{"compound": "YGe2", "space_group": "#141", "system": "-1% biaxial strain in the (001) plane", "method": "DFT (PBEsol)", "V/N [A^3/atom]": 20.8}